Calculated properties

- amorphous oxide with a metal composition of In:Ga:Zn = 2:3:1, O atom (bonded to 4 In; 3.06 Å from the defect) at an O vacancy holding one H (charge +1; as H on metal; the missing O was bonded to 1 In, 2 Ga and 1 Zn; nearest metals Ga at 1.8 Å, Zn at 2.2 Å, In at 2.4 Å, Ga at 3.1 Å and Zn at 3.5 Å): LAK on r2SCAN geometries (remark: such values missed their lab check; a learned potential made the glass; includes a lasting rearrangement of the glass) oxygen-17 quadrupolar coupling C_Q 1.16 MHz
- a-InGaO (In:Ga = 2:1), O atom (bonded to 3 In and 1 Ga; 3.92 Å from the defect) at interstitial H (charge -1; as a hydroxyl; nearest metals Ga at 2.5 Å, In at 2.6 Å, In at 2.7 Å, Ga at 2.8 Å and In at 3.5 Å): HSE06 on r2SCAN geometries (remark: such values missed their lab check; a learned potential made the glass; it may ionize in a larger cell; metals trap two of the electrons, and in HSE06 such forms are almost never as stable as charge +1) oxygen-17 quadrupolar coupling C_Q -2.42 MHz
- a-GaZnO (Ga:Zn = 1:2), O atom (bonded to 1 Ga and 3 Zn; 3.89 Å from the defect) at interstitial H (charge +1; as a hydroxyl; nearest metals Zn at 2.5 Å, Zn at 2.5 Å, Zn at 2.5 Å, Zn at 2.8 Å and Zn at 2.8 Å): r²SCAN (remark: such values missed their lab check; a learned potential made the glass) oxygen-17 quadrupolar coupling C_Q 3.14 MHz, η<sub>Q</sub> 0.25
- a-InGaO (In:Ga = 1:5), O atom (bonded to 1 In and 2 Ga; 3.44 Å from the defect) at an O vacancy holding one H (charge -1; as H on metal; the missing O was bonded to 1 In and 2 Ga; nearest metals Ga at 1.6 Å, Ga at 2.0 Å, In at 2.2 Å, Ga at 3.3 Å and Ga at 3.3 Å): r²SCAN (remark: such values missed their lab check; a learned potential made the glass; metals trap two of the electrons, and in HSE06 such forms are almost never as stable as charge +1) oxygen-17 quadrupolar coupling C_Q 5.51 MHz, η<sub>Q</sub> 0.40